DFT results

[r²SCAN] BaCo2GeP [I4mm]: mean Bader basin volume (Ba) = 25.3 Å³, mean Bader basin volume (Co) = 12.8 Å³, mean Bader basin volume (Ge) = 22.0 Å³, mean Bader basin volume (P) = 19.9 Å³
[r²SCAN] cubic AuZr₂S₄ [Fd3̄m, no. 227]: mean Bader basin volume (Au) = 24.6 Å³, mean Bader basin volume (Zr) = 13.1 Å³, mean Bader basin volume (S) = 25.3 Å³
[r2SCAN+rVV10] orthorhombic Cs₅AsS₄Cl₂ [Amm2, no. 38]: mean Bader basin volume (Cs) = 38.9 Å³, mean Bader basin volume (As) = 14.6 Å³, mean Bader basin volume (S) = 37.3 Å³, mean Bader basin volume (Cl) = 37.3 Å³
[r2SCAN+rVV10] triclinic C₂₀H₁₄CuN₁₀O₁₄S₄ [P1̄, no. 2]: mean Bader basin volume (Cu) = 9.3 Å³, mean Bader basin volume (C) = 8.9 Å³, mean Bader basin volume (O) = 16.3 Å³, mean Bader basin volume (N) = 9.3 Å³, mean Bader basin volume (H) = 6.0 Å³, mean Bader basin volume (S) = 24.6 Å³
[r²SCAN] orthorhombic Pd₃GaBi₂ [Cmc2₁, no. 36]: mean Bader basin volume (Pd) = 19.1 Å³, mean Bader basin volume (Ga) = 14.0 Å³, mean Bader basin volume (Bi) = 24.9 Å³
[r²SCAN] tetragonal ScAg₄ [I4/m, no. 87]: mean Bader basin volume (Sc) = 11.2 Å³, mean Bader basin volume (Ag) = 19.4 Å³
[r²SCAN] rhombohedral Hf₆IrSn [R3̄, no. 148]: mean Bader basin volume (Hf) = 18.2 Å³, mean Bader basin volume (Ir) = 29.8 Å³, mean Bader basin volume (Sn) = 28.0 Å³
[r²SCAN] cubic IrPdZnIn [F4̄3m, no. 216]: mean Bader basin volume (Ir) = 20.2 Å³, mean Bader basin volume (Pd) = 16.6 Å³, mean Bader basin volume (Zn) = 11.2 Å³, mean Bader basin volume (In) = 13.8 Å³